Within PET-OMAD-S (machine-learned potential), La4SnTe4 (lanthanum tin telluride) (space group C2/m) is found to have a shear modulus (Hill average) of 12.26 GPa, a Young's modulus (Hill average) of 33.06 GPa, a Poisson's ratio (Hill average) of 0.349, a longitudinal speed of sound in a polycrystal of 3.043 km/s, a transverse speed of sound in a polycrystal of 1.467 km/s and an elastic Debye temperature of 145.6 K.
NiPt3Se4 (nickel platinum selenide) (space group Fmmm) (using the NiPt3S4 cell parameters) was studied in HSE06, where its calculated band gap equals 0.92 eV.
PtNi2Si (platinum nickel silicide) (space group I-4m2) was studied in MACE-MPA-0 (machine-learned potential), where its elastic constant C44 equals 68.32 GPa and its Poisson's ratio (Hill average) equals 0.412.
Within r2SCAN, W2Fe6SiGe3 (space group I4mm) (biaxially strained by -2.4% in the (001) plane) is found to have a volume of 11.4 Å³ per atom.
Within HSEsol, Li2MgBeN2 (space group R3m) is found to have a calculated smallest direct gap of 4.158 eV and a hole mass (harmonic mean over directions) of 0.737 m_e.
Within MACE-MPA-0 (machine-learned potential), Co2Pd2GaSb (cobalt palladium gallium antimonide) (space group P-6m2) is found to have a volume of 14.4 Å³ per atom.
Within MACE-MPA-0 (machine-learned potential), intermetallic Ta6PdPt (space group Pm-3) is found to have a volume of 17.1 Å³ per atom.
Within r²SCAN+rVV10, SnS2O8 (space group C2/m) (P = 2 GPa) is found to have a volume of 11.8 Å³ per atom.